Computed values

matlockite-type barium fluoride bromide (space group P4/nmm, no. 129) was studied in r2SCAN+U ΔSCF, scaled to measurement, where its energy of Eu²⁺'s lowest 4f-5d absorption equals 3.44 eV.